DFT results

formula; space group; case; theory; remark; result; measured
Rb2PdSe2; Immm; (100) surface plane, 7.6 Å thick film; PBEsol; -; surface formation energy 0.66 J/m²; -
IrNi2Sb6; P-31m; (10-10) surface plane, 11.5 Å thick film; SevenNet-l3i5 (machine-learned potential); -; surface formation energy 0.81 J/m²; -
Cs2TlCl5; I4mm; (100) surface plane, 11.6 Å thick film; r2SCAN; -; ionization energy 7.51 eV; -
Zr4CN3; P4/mmm; (110) surface plane, 9.2 Å thick film; PBEsol; -; average DOS within approximately ±0.2 eV of the Fermi level 0.314 states/eV per atom; -
CuAlTe2; I-42d; Hf-for-Al substitution (HfAl), Hf doping level: 10%; HISS; -; "calculated largest eigenvalue gap in the neighborhood of the Fermi level 1.550 eV; calculated occupied-unoccupied gap 1.550 eV; net μ_spin per cell 1 μ_B; largest local magnetic moment (spin contribution) 0.615 μ_B"; undoped CuAlTe2 (chalcopyrite, I-42d): band gap = 2.06 eV (300 K)
Y3InO; P6_3/mmc; S-for-O substitution (SO), substituted fraction x = 1/6; HSE06; -; ΔE_sub 2.70 eV; -
NaZn2GaO4; I-42m; -; r2SCAN; -; formation energy per atom -1.84 eV/atom; -
Ruddlesden–Popper Sr3Ti2O7; I4/mmm; Bi-for-Sr substitution (BiSr) (12-fold site), substituted fraction x = 1/6; HSE06; doubtful: a missing or small moment may come from starting with too little spin, or none; "calculated largest eigenvalue gap in the neighborhood of the Fermi level 3.609 eV; net μ_spin per cell 0.000 μ_B; largest local magnetic moment (spin contribution) 0.000 μ_B"; undoped Sr3Ti2O7 (layered perovskite, I4/mmm): band gap = 3.2 eV
NaCu3V4O12; Im-3; Ni-for-Cu substitution (Ni_Cu), substituted fraction x = 1/6; PBEsol; doubtful; ΔE_sub 0.10 eV; -
Ga2PSb; I-42d; As-for-P substitution (AsP), substituted fraction x = 1/10; r2SCAN; -; "lattice parameter a 5.805 angstrom; length of lattice vector c 11.52 angstrom; doped-site bond distance d_avg, averaged over the 4 nearest neighbours 2.459 angstrom; per-atom volume change ΔV/V0 0.608 %"; -
Sc2InN3; Cmcm; -; r2SCAN+D3(BJ)-ATM; -; formation energy per atom -1.46 eV/atom; -
Mg2MoInO6; R3; -; r2SCAN; -; largest local magnetic moment (spin contribution) 0.622 μ_B; -
ScPd7Ga2; I4/mmm; (100) surface plane, 8.0 Å thick film; vdW-DF; -; average DOS within approximately ±0.2 eV of the Fermi level 0.345 states/eV per atom; -
Sr4Pb4S4Te3Se; R3m; -; LC-ωPBE; -; calculated band gap 6.42 eV; -
BaCoGa6; P4/mmm; -; PET-OMat-S (machine-learned potential); -; formation energy per atom -0.30 eV/atom; -
chalcopyrite CdGeAs2; I-42d; Cr-for-Ge substitution (CrGe), Cr doping level: 12.5%; r2SCAN; -; "net μ_spin per cell 2 μ_B; largest local magnetic moment (spin contribution) 2.772 μ_B"; -